First-principles data

DFT-r2SCAN gives heavily doped AlAs (F-43m) with 1.56% substitution of As by O ([O] = 3.4×10²⁰ cm⁻³) (regular array of uncharged dopant atoms, r2SCAN-optimized cell of the undoped host, site point group 3m, spin-orbit effects omitted) (remark: not checked against measurements) a mag. moment/dopant of 1 Bohr magnetons, a local spin moment m_O of 0.05 Bohr magnetons and a spin moment on the atoms adjacent to O of 0.17 Bohr magnetons.